First-principles data

HSE06 predicts that Ti on Hf's site next to a vacancy of Hf in monoclinic HfO2 (P21/c) (remark: the host may rearrange around Ti_Hf–v_Hf(0); Ti_Hf–v_Hf can rearrange into a lower defect; v_Hf(+1) can rearrange into a lower defect; the host may rearrange around v_Hf(+1); a lower state of v_Hf(+1) may be missing) has a binding energy (positive if they attract) (Fermi level at the host's own trapped hole's level) of -0.41 eV.